Computed values

formula & space group & case & theory & remark & result & expt. \\
\hline
rhombohedral cadmium zinc tin oxide (CdZnSn$_2$O$_6$) & R3, #146 & Sn$_{\mathrm{Zn}}^{×}$, 40 atoms per supercell, pure elements as reference & SevenNet-0+D3(BJ) (machine-learned potential) & - & formation energy 0.6 eV & - \\
tetragonal Fe-Pt-Ga compound FePtGa$_2$ & P4/mmm, #123 & - & GGA-PBEsol & - & enthalpy of formation -0.4 eV per atom & - \\
monoclinic TaAsO$_5$ & C2/c, #15 & - & r²SCAN & - & CBM effective mass 0.87 mₑ & - \\
hexagonal La-Pt-Zn compound LaPt$_2$Zn & P6$_3$/mmc, #194 & In$_{\mathrm{Zn}}$ (site 1 of 3), substitution level 1/6 & GGA-PBEsol & - & lattice parameter a 5.570 Å; unit-cell edge length c 16.74 Å; avg. dopant–NN distance (6 neighbors) 2.720 Å; change in average atomic volume 1.862 % & - \\
rhombohedral BST 50/50 (BaSrTi$_2$O$_6$) & R3m, #160 & - & WC & - & calculated maximum bandgap in the neighbourhood of the Fermi energy 2.250 eV; calculated ε(lowest unoccupied) − ε(highest occupied) 2.250 eV & Ba0.5Sr0.5TiO3 (alloy, Pm-3m): optical gap 3.05 eV (film, spin-coated at 5500 rpm on Si(100), annealed 850 C, reflectance Tauc plot) \\
rhombohedral magnesium tantalum molybdenum oxide (Mg$_2$TaMoO$_6$) & R3, #146 & V$_{\mathrm{Mo}}^{×}$, 40 atoms per supercell, pure elements as reference & PW91 & not the ground state; doubtful: it includes the strain energy of another functional's geometry & formation energy 0.5 eV & - \\
orthorhombic Mo-Pt compound MoPt$_2$ & Immm, #71 & (0 0 1) face, 4.2 Å slab & MEAM (force field) & - & E$_{surf}$ 2.9 J/m² & - \\
cubic Li-Pd-Ga compound Li$_2$PdGa & F$\bar{4}$3m, #216 & - & LDA & - & average DOS within approximately ±0.2 eV of the Fermi level 0.359 states/eV per atom; mean carrier speed at the Fermi energy 8.564 10⁵ m/s & - \\
B1 yttrium mononitride & - & (1 1 0) face, 5.1 Å slab & r²SCAN & - & mean nearest-neighbour distance 2.369 Å; slab thickness between the outermost nuclei 3.275 Å; minimum nearest-neighbour distance 2.355 Å & - \\
rhombohedral zirconium tantalum carbide (ZrTaC$_2$) & R$\bar{3}$m, #166 & - & LDA & doubtful: it includes the strain energy of another functional's geometry & enthalpy of formation -0.9 eV per atom & - \\
hexagonal Ir-Al compound IrAl$_3$ & P6$_3$/mmc, #194 & - & GGA-PBE & - & average DOS within approximately ±0.2 eV of the Fermi level 0.241 states/eV per atom & - \\
tetragonal magnesium cadmium zinc oxide (Mg$_6$CdZnO$_8$) & P4/mmm, #123 & As$_{\mathrm{O}}$ (next to 6 Mg), substitution level 1/16 & PBE+D3(BJ) & doubtful: it includes the strain energy of another functional's geometry & substitutional energy 8.8 eV & - \\
trigonal W$_2$Mo$_2$S$_7$Te & P3m1, #156 & - & r²SCAN+D3(BJ)-ATM & - & calculated ε(lowest unoccupied) − ε(highest occupied) 0.049 eV & - \\
trigonal gold yttrium sulfide (AuYS$_2$) & P3m1, #156 & (11$\bar{2}$0) face, 11.0 Å slab & GGA-PBE & doubtful: the cells may differ in a second way, such as a distortion that only some of them made, so their differences needn't come from the stated change & calculated lowest direct band-gap energy E$_{dir}$ 0.918 eV & - \\
rhombohedral KO$_3$Br & R3m, #160 & - & GGA-PBEsol & - & enthalpy of formation -0.7 eV per atom & formation enthalpy -360.2 kJ/mol (298 K) \\
beta-gallia & - & (0 0 1) face, 22.6 Å slab & r²SCAN+D3(BJ) & - & electron affinity 5.3 eV & Ga2O3 (C2/m): electron affinity 4 eV (approximate) \\
FeSi-type PtAl & - & Pb$_{\mathrm{Al}}$, substitution level 1/16 & GGA-PBE & - & average DOS within approximately ±0.4 eV of the Fermi level 0.134 states/eV per atom & - \\
orthorhombic Ir-Cu-Al compound IrCu$_5$Al$_6$ & Pmmm, #47 & V$_{\mathrm{Cu}}^{×}$ (next to 8 Al), cell size N$_{atoms}$ = 24 & GGA-PBEsol & - & average DOS within approximately ±0.4 eV of the Fermi level 0.243 states/eV per atom & - \\
trigonal In$_2$AlAsSb$_2$ & P3m1, #156 & Sn$_{\mathrm{Sb}}$ (next to 1 Al and 3 In), substitution level 1/8 & r²SCAN & doubtful & substitutional energy 0.9 eV & - \\
pyrite-type platinum diantimonide & Pa$\bar{3}$, #205 & - & r²SCAN & - & lattice parameter a 6.501 Å & a = 6.428 Å \\
Ga2Al3NP4 & Cm & (010) surface, 3.7 Å film & GGA-PBE & - & ionization potential 6.0 eV & - \\
FeSb2 & - & (010) film, about 10 Å thick, with As for the outermost Sb & GGA-PBE & - & average DOS within approximately ±0.2 eV of the Fermi level 0.794 states/eV per atom; spin polarization around the Fermi energy -33.41 %; largest single-site spin moment (m$_{max}$) 1.861 Bohr magnetons & - \\
rhombohedral bismuth ruthenium oxide (BiRuO$_3$) & R3c, #161 & Sn$_{\mathrm{Bi}}$, substitution level 1/6 & r²SCAN & - & substitutional energy -0.4 eV & - \\
orthorhombic titanium tin oxide (TiSnO$_4$) & Cmmm, #65 & - & r²SCAN & - & volume per atom 11 Å^3/atom & - \\